formula	system	theory	remark	result
indium–mercury neutral-atom pair in isolation	lowest potential curve found, separated-atom asymptote set to zero	scalar-relativistic ωB97M-V	not checked against measurements	pair interaction energy at an interatomic distance of 0.4 Å 8562.3 eV; pair interaction energy at an interatomic distance of 0.45 Å 5977.4 eV; pair interaction energy at an interatomic distance of 0.5 Å 4319.2 eV; pair interaction energy at an interatomic distance of 0.6 Å 2419.3 eV; pair interaction energy at an interatomic distance of 0.7 Å 1401.0 eV; pair interaction energy at an interatomic distance of 0.8 Å 834.2 eV
adsorbate-free TiN(100)	ordered monolayer of the phosphonic acid C4H11O3P (R-PO(OH)2 → RPO3* + H2, R = butyl)	rev-vdW-DF2	this kind of calculation missed its lab check	coverage Γ of lowest E per molecule (tested at 3.2, 3.74 and 4.48) 3.20 molecules/nm²
indium(III) phosphide (InP)	Mgᵢ, defect charge +2, carrier-phonon scattering not included	r2SCAN + T-matrix and Boltzmann transport	this method missed its lab check on dopants that give free carriers; the defect's scattering is probably a little low	phonon thermal conductivity at 300 K and a defect density of 1 × 10¹⁷ cm⁻³ 64.1 W/mK; lattice thermal conductivity at 300 K for a defect concentration of 1 × 10¹⁸ cm⁻³ 63.0 W/mK; k_L (300 K, defect conc. 1e19 cm⁻³) 54.5 W/mK; 300 K lattice thermal conductivity at a defect density of 1E20 cm-3 30.6 W/mK; lattice thermal conductivity (LTC) with 1 × 10^21 defects/cm^3 at T = 300 K 14.3 W/mK
O-site F dopant in a-InGaZnO₄	at an O site originally bonded to Ga at 1.93 Å, Zn at 1.95 Å, Ga at 1.97 Å	HISS	a learned potential made the glass; not checked against measurements; one site in one model; includes a lasting rearrangement of the glass	trap depth E_c − E_t (-/+) -0.74 eV
H-Si(110) surface with each top Si atom singly terminated	etch step (*Si)(*SiH)2SiH + H2O(g) → (*Si)(*SiH)2Si(OH) + H2(g) (H2O replacing H), computational cell spanning 1.25 nm² in the surface plane	HSE06-D3(BJ)//r2SCAN+rVV10	not checked against measurements	initial-state adsorption energy E_ad (negative for binding) -0.13 eV; reaction energy from separated reactants to separated products -0.48 eV; energy of reaction from infinitely separated reactants to surface-bound products prior to desorption -0.54 eV; desorption energy of the gas-phase product 0.06 eV
single-layer HfSe₂ capped with an oppositely oriented PtSe₂ monolayer in the AbC AcB arrangement	atomic planes listed from the bottom, A/B/C for anions, layers strained to share one in-plane unit cell	LDA	not checked against measurements	vertical distance between the nearest atomic planes of adjacent layers 2.879 Å; potential step (top vacuum minus bottom vacuum) -29.6 mV; interlayer shear frequency ω_S in the rigid-layer model 15.3 1/cm; LB mode frequency (rigid-layer approximation) 30.2 1/cm
cyclo[C(CH3)(SiH3)CHCHCHCH] adsorbed on Sc/Si-terminated ScSi(010) (axes c < a < b)	-	detailed balance with unit sticking on r2SCAN+rVV10//rev-vdW-DF2	the same calculation in rev-vdW-DF2 missed its lab check on binding energies; the program warned about an electronic state	log10 k_des(200 °C) in s⁻¹ -5.3; log10 k_des(300 °C) in s⁻¹ -1.2; log10 k_des(400 °C) in s⁻¹ 1.7
W (110), bare	reaction Mo(NtBu)2(NMe2)2 → Mo(NtBu)(NMe2)2* + NtBu* (Mo(NtBu)2(NMe2)2 = bis(tert-butylimido)bis(dimethylamido)molybdenum) at a full inhibitor layer of acetic acid (bound by AcOH → C2H3O2* + ½ H2; 7.4 per nm²), less one molecule per cell,, at a gas pressure of 10 Pa, in a 1.48 nm² simulation cell	transition-state theory on rev-vdW-DF2//r2SCAN+rVV10	not checked against measurements; a surface atom is drawn up, over an unknown barrier; from a constrained structure, not a true saddle; the final products' energy is unknown; the inhibitors move aside, over an unknown barrier; with estimated vibrations	log10 of the net rate per site in s⁻¹ at 150 °C, ignoring competing reactions -103.5; log10 of the net rate per site in s⁻¹ at 250 °C, ignoring competing reactions -85.0; log10 of the net rate per site in s⁻¹ at 350 °C, ignoring competing reactions -72.4
pseudomorphic Ni overlayer on Ag(100)	3 ML	r2SCAN+rVV10	-	vacuum level relative to the Fermi level 4.04 eV; minimum first-layer–substrate Ag distance 2.66 Å; mean Bader charge per first-layer atom 0.03 e; magnitude of the Hirshfeld spin population N↑ − N↓ per atom in the top layer 0.94 μ_B; d-band center (ε_d) of the topmost layer relative to E_F -1.69 eV
Co (0001), bare	reaction AlMe2(OiPr) → AlMe(OiPr)* + Me* (AlMe2(OiPr) = isopropoxodimethylaluminium), at a gas pressure of 10 Pa, in a 0.84 nm² simulation cell	transition-state theory on r2SCAN+rVV10	this method missed its lab check on sticking probabilities; no saddle was found	lg(r_f / s⁻¹) per site, reverse reaction excluded, T = 250 °C 4.3
gaseous (SiMe2OMe)2O	name: 1,3-dimethoxytetramethyldisiloxane	r2SCAN-D4//ωB97X-D3(BJ)	this method's mean absolute error is over its lab check's limit	first vertical ionization energy 8.89 eV
atomic chlorine adsorbed on iridium (111) with CO preadsorbed at 7.8 per nm²	1.03 nm² of surface per periodic cell	rev-vdW-DF2	the layer rearranges into a higher form than its reference, and a lower one may exist	shortest Cl-Ir distance (adsorbate Cl, surface Ir) 2.47 Å